First-principles data

r²SCAN+rVV10 predicts that a shorted capacitor of polar (Pca21) Hf0.5Zr0.5O2 (001) between RuAl(110) electrodes (8 cation planes thick, ordered alloy, CsCl-type RuAl strained to fit the film, abrupt single-domain model, polarization counted from cubic fluorite, with 1/2 H added for each outermost cation at its top interface, polarized toward the top interface, at the interface that the polarization points toward) (remark: not checked against measurements) has an areal density of contacts from the film's O to the electrode's Ru of 6.3 per nm², a shortest length of contacts from the film's O to the electrode's Ru of 2.14 Å, a mean length of contacts from the film's O to the electrode's Ru of 2.25 Å, an areal density of contacts from the film's Zr to the electrode's Ru of 8.8 per nm², a shortest length of contacts from the film's Zr to the electrode's Ru of 2.71 Å and a mean length of contacts from the film's Zr to the electrode's Ru of 3.16 Å.
r²SCAN+rVV10 gives the Ru/o-HfO2/Ru stack in short circuit ((111)-oriented Pca2_1 film, (0001)-oriented metal) (6 cation planes thick, hcp Ru strained to fit the film, abrupt single-domain model, polarization counted from cubic fluorite, with 1/2 N added for each outermost cation at its top interface, polarized away from the top interface, at the interface that the polarization points toward) (remark: not checked against measurements) an areal density of contacts from the film's O to the electrode's Ru of 6.7 per nm², a shortest length of contacts from the film's O to the electrode's Ru of 2.05 Å, a mean length of contacts from the film's O to the electrode's Ru of 2.10 Å, an areal density of contacts from the film's Hf to the electrode's Ru of 31.2 per nm², a shortest length of contacts from the film's Hf to the electrode's Ru of 2.98 Å and a mean length of contacts from the film's Hf to the electrode's Ru of 3.36 Å.
r²SCAN+rVV10 predicts that a shorted capacitor of polar (Pca21) Hf0.5Zr0.5O2 (111) between Ru(0001) electrodes (6 cation planes thick, ordered alloy, hcp Ru strained to fit the film, abrupt single-domain model, polarization counted from cubic fluorite, with Hf in place of all the outermost cations at its top interface, polarized toward the top interface, at the interface that the polarization points toward) (remark: not checked against measurements) has an areal density of contacts from the film's O to the electrode's Ru of 6.6 per nm², a shortest length of contacts from the film's O to the electrode's Ru of 2.05 Å, a mean length of contacts from the film's O to the electrode's Ru of 2.10 Å, an areal density of contacts from the film's Hf to the electrode's Ru of 30.9 per nm², a shortest length of contacts from the film's Hf to the electrode's Ru of 2.96 Å and a mean length of contacts from the film's Hf to the electrode's Ru of 3.35 Å.
r²SCAN+rVV10 gives the Ru/o-ZrO2/Ru stack in short circuit ((111)-oriented Pca2_1 film, (0001)-oriented metal) (6 cation planes thick, hcp Ru strained to fit the film, abrupt single-domain model, polarization counted from cubic fluorite, with 1 O removed for each outermost cation at its top interface, polarized away from the top interface, at the interface that the polarization points away from) (remark: not checked against measurements) an areal density of contacts from the film's O to the electrode's Ru of 2.2 per nm², a shortest length of contacts from the film's O to the electrode's Ru of 2.21 Å, a mean length of contacts from the film's O to the electrode's Ru of 2.21 Å, an areal density of contacts from the film's Zr to the electrode's Ru of 37.2 per nm², a shortest length of contacts from the film's Zr to the electrode's Ru of 2.56 Å and a mean length of contacts from the film's Zr to the electrode's Ru of 3.14 Å.